Calculated properties

Boltzmann equation in PET-MAD, on a structure that the potential relaxed and DFT didn't gives Ba1 Br6 Ca2 (space group P-31m, No. 162) (temperature: 300) an average phonon thermal conductivity at room temperature from Boltzmann transport with an ML potential of 0.50 W/(m·K), a BTE-calculated κ$_{latt}$ in the direction of easiest heat flow at room temperature (ML interatomic potential) of 0.54 W/(m·K), a LTC in the most thermally resistive direction at room temperature from the phonon Boltzmann equation with MLIP force constants of 0.42 W/(m·K), a max-to-min anisotropy ratio of the phonon thermal conductivity at room temperature from BTE calculations with a machine-learned force field of 1.29, an orientation-averaged phonon thermal conductivity at room temperature excluding phonon-isotope scattering (BTE with MLIP force constants) of 0.50 W/(m·K) and an average phonon broadening relative to mode frequency at room temperature from the BTE with a machine-learning force field of 7.44 %.